Density: calculated and measured

### Ce3InS6 (P21212)
| source | value | notes |
|---|---|---|
| r2SCAN meta-GGA | 5.16 g/cm³ | calculated |
| measured | 5.18 g/cm³ | La3InS6 type, directly measured density |

### Ba2PbO4 (I4/mmm)
| source | value | notes |
|---|---|---|
| HSE06+D3 | 7.61 g/cm³ | calculated |
| measured | 7.34 g/cm³ | tetragonal |

### HfSiTe (P4/nmm)
| source | value | notes |
|---|---|---|
| r2SCAN meta-GGA | 8.04 g/cm³ | calculated |
| optB86b-vdW | 8.47 g/cm³ | calculated |
| GGA-PBEsol | 8.818 g/cm³ | calculated |
| vdW-DF-cx | 8.72 g/cm³ | calculated |
| r²SCAN+D4 | 8.24 g/cm³ | calculated |
| rev-vdW-DF2 | 8.43 g/cm³ | calculated |
| GGA-PBE | 7.95 g/cm³ | calculated |
| r²SCAN+rVV10 | 8.35 g/cm³ | calculated |
| measured | 8.47 g/cm³ | calculated from lattice parameters |

### Tm2S3 (P21/m)
| source | value | notes |
|---|---|---|
| r2SCAN meta-GGA | 6.52 g/cm³ | calculated |
| measured | 6.27 g/cm³ | Ho2S3 type |

### Ho-124 (Ba2HoCu4O8)
| source | value | notes |
|---|---|---|
| r2SCAN meta-GGA | 6.81 g/cm³ | calculated |
| measured | 6.7 g/cm³ | - |

### CsTmZnSe3 (Cmcm)
| source | value | notes |
|---|---|---|
| r²SCAN+rVV10 | 5.76 g/cm³ | calculated |
| r2SCAN meta-GGA | 5.6 g/cm³ | calculated |
| measured | 5.711 g/cm³ | orthorhombic, 153 K, calculated from lattice parameters |

### santite (KB5O6(OH)4·2H2O)
| source | value | notes |
|---|---|---|
| r²SCAN+rVV10 | 1.82 g/cm³ | calculated |
| measured | 1.74 g/cm³ | santite |
| measured | 1.735 g/cm³ | santite |
| measured | 1.77 g/cm³ | santite, orthorhombic |

### defect chalcopyrite CdAl2Te4 (I-4)
| source | value | notes |
|---|---|---|
| HSEsol | 5.05 g/cm³ | calculated |
| GGA-PBE | 4.76 g/cm³ | calculated |
| GGA-PBEsol | 5.07 g/cm³ | calculated |
| HSE06+D3 | 5.23 g/cm³ | calculated |
| DFT-LDA | 5.206 g/cm³ | calculated |
| HSE06 hybrid DFT | 4.86 g/cm³ | calculated |
| r2SCAN meta-GGA | 4.859 g/cm³ | calculated |
| r²SCAN+rVV10 | 4.97 g/cm³ | calculated |
| measured | 5.1 g/cm³ | defect chalcopyrite (uncertain) |

### B31 NiSi
| source | value | notes |
|---|---|---|
| r2SCAN meta-GGA | 6.06 g/cm³ | calculated |
| DFT-LDA | 6.22 g/cm³ | calculated |
| r²SCAN+rVV10 | 6.1 g/cm³ | calculated |
| GGA-PBE | 5.896 g/cm³ | calculated |
| GGA-PBEsol | 6.102 g/cm³ | calculated |
| revTPSS | 6.17 g/cm³ | calculated |
| measured | 5.99 g/cm³ | - |

### Kurrol's salt (NaPO3) (P21/c)
| source | value | notes |
|---|---|---|
| r²SCAN+rVV10 | 2.68 g/cm³ | calculated |
| r2SCAN meta-GGA | 2.62 g/cm³ | calculated |
| measured | 2.5 g/cm³ | Kurrol's salt, monoclinic, single crystal, pycnometry or flotation |
| measured | 2.54 g/cm³ | Kurrol's salt, monoclinic, single crystal, pycnometry or flotation |

### NiO (R-3m)
| source | value | notes |
|---|---|---|
| GGA-PBE | 6.738 g/cm³ | calculated |
| GGA-PBEsol | 7.093 g/cm³ | calculated |
| measured | 6.79 g/cm³ | trigonal, 296 K, X-ray density |
| measured | 6.853 g/cm³ | trigonal, 300 K, X-ray density |

### beta-Li3PO4
| source | value | notes |
|---|---|---|
| GGA-PBE | 2.421 g/cm³ | calculated |
| r²SCAN+rVV10 | 2.54 g/cm³ | calculated |
| HSE06 hybrid DFT | 2.5 g/cm³ | calculated |
| r2SCAN meta-GGA | 2.51 g/cm³ | calculated |
| GGA-PBEsol | 2.491 g/cm³ | calculated |
| measured | 2.48 g/cm³ | lithiophosphate, X-ray |
| measured | 2.478 g/cm³ | lithiophosphate |
| measured | 2.46 g/cm³ | lithiophosphate, measured specific gravity |
| measured | 2.479 g/cm³ | lithiophosphate, calculated from lattice constants, X-ray cell |